At the SOGGA level, Ir$_2$CuO$_6$ (100) (P4$_2$/mnm, no. 136) (8.9 Å film) (remark: doubtful: it includes the strain energy of another functional's geometry) shows an E$_{surf}$ of 1.7 J/m2.
At the vdW-DF2 level, zinc(II) oxide (001) (Pbca, no. 61) (8.4 Å film) (remark: doubtful: it includes the strain energy of another functional's geometry) shows an E$_{surf}$ of 1.2 J/m2.
According to PBEsol+D3(BJ), BaH$_2$TeO$_2$F$_4$ (100) (Pmn2$_1$, no. 31) (16.4 Å film) (remark: doubtful: it includes the strain energy of another functional's geometry) has an E$_{surf}$ of 0.3 J/m2.
At the PBEsol level, LaZnGa$_3$ (001) (P2$_1$/m, no. 11) (11.4 Å film) shows an E$_{surf}$ of 1.0 J/m2.